Simulation summary

* HfCl4 adsorbed on bare Cu(111), coverage 1.14 per nm², intact: RPA@PBEsol//r²SCAN+rVV10 (remark: not checked against measurements; the RPA's k-mesh may be too coarse) adsorption energy, negative when adsorption is favourable -0.76 eV
* gaseous ZrCl: PBE0-D3(BJ) (remark: spin-orbit coupling is treated only roughly; a ground state's spin is unsure) molecular dipole moment 3.74 D, highest occupied molecular orbital eigenvalue, ε_HOMO -4.86 eV, calculated HOMO–LUMO gap 2.96 eV, ZPE 2.2 kJ/mol, standard entropy S° at 298 K 254 J/(mol K), calculated harmonic wavenumber of the strongest IR absorption band 370 1/cm
* low-density a-InGaZnO4 (ρ = 4.75 g/cm³), O atom (bonded to 1 In and 3 Ga; 3.65 Å from the defect) at an O vacancy holding one H (charge +1; as H on metal; the missing O was bonded to 1 In, 1 Ga and 2 Zn; nearest metals Zn at 1.7 Å, Zn at 1.9 Å, Ga at 2.2 Å, In at 2.5 Å and Zn at 3.1 Å): LAK on r²SCAN geometries (remark: such values missed their lab check; a learned potential made the glass) ¹⁷O NMR quadrupolar coupling parameter C_Q 3.41 MHz
* gaseous Ag(PMe3)⁻, singlet, in loosely held pieces, anion of: (trimethylphosphine)silver: ωB97X-D3(BJ) q_Hirshfeld(Ag) -0.82 e